DFT results

Crystal & Space group & System & Theory & Remark & Result & expt. \\
\hline
spinel cadmium indium selenide & - & - & PBE & - & volume 27.7 Å³/atom & - \\
Pb$_4$SSe$_2$Te & C2/m & +2% strain applied along the [010] axis & PBE & - & energy relative to the unstrained cell 2.030 meV/atom; uniaxial stress, positive in tension 1.062 GPa & - \\
CuTe2Cl & - & sheet & PET-MAD-S 1.6 (machine-learned potential) & - & lowest optical phonon at the zone centre (negative if imaginary) 47.64 cm⁻¹ & - \\
Hg$_2$MnGe$_2$ & Fmmm & - & MACE-MPA-0 (machine-learned potential) & not the ground state & shear modulus (Hill average) 35.47 GPa; Young's modulus (Hill average) 88.04 GPa & - \\
GeBi2Te4 & I-4m2 & - & LDA & doubtful: it includes the strain energy of another functional's geometry & formation energy 0.00 eV/atom & GeBi2Te4 (R-3m): formation enthalpy = -114 kJ/mol \\
Tl6PSbO6 & Cm & - & PBE & - & formation energy -0.99 eV/atom & - \\
erniggliite (Tl$_2$As$_2$SnS$_6$) & - & biaxially strained by +1.2% in the (0001) plane & r²SCAN & - & electron effective mass 0.40 m_e & - \\
Mn$_{13}$Y$_3$C$_2$ & P6/mmm & - & PBE & - & volume 13.4 Å³/atom & - \\
SnSi$_5$Ge$_6$ & C2 & biaxially strained by -1% in the (010) plane & PET-MAD-S 1.6 (machine-learned potential) & - & energy relative to the unstrained cell 1.593 meV/atom; mean in-plane stress, positive in tension -1.193 GPa & - \\
Mo$_2$S$_3$Se & P3m1 & -1.5% strain applied along the [1$\bar{1}$00] axis & GFN1-xTB (tight binding) & doubtful: it relaxed to a cell whose proportions differ from the given one's by over 8%; without LO-TO splitting & highest zone-center phonon 401 cm-1 & - \\
MoHfN$_2$ & P$\bar{6}$m2 & - & PBEsol & - & volume 10.5 Å³/atom & - \\
SiIn & F$\bar{4}$3m & - & PBE & - & density of states within about 0.2 eV of the Fermi level 0.712 states/eV per atom; mean Fermi velocity 6.627 10⁵ m/s; energy relative to the I-4m2 structure 56.01 meV/atom & - \\